Li14MnCuO9 (P3), under biaxial strain of +3% in the (0001) plane, other dimensions fixed by r2SCAN+rVV10 (remark: doubtful: the cells may be in different spin or electronic states, so their differences needn't come from the stated change) => net magnetic moment μ 0.22 μB/atom
In2GaAlN4 (Imm2) by PBEsol+D3 => calculated direct gap E_g,dir 0.708 eV
CrAg5P (P4/mmm) by DFT (PBEsol) (remark: not the ground state) => volume 17.1 Å^3/atom
Ba3Sc4O9 (R-3) by DFT (PBEsol) => length of lattice vector a 5.757 Å, cell length c 23.70 Å, D_calc 5.390 g/cc, mean nearest-neighbor separation 2.184 Å, distance from scandium to the closest atom in its first coordination shell 2.055 Å, maximum first-shell bond length around scandium 2.232 Å